Simulation summary

* Al3AsS3Sc in Immm: HSE06 (remark: doubtful: the cell and its end members may not have kept one structure) energy of mixing ΔE_mix (reference states: Sc4AsS3 and Al4AsS3, both in space group I4/mmm) 90.03 meV atom⁻¹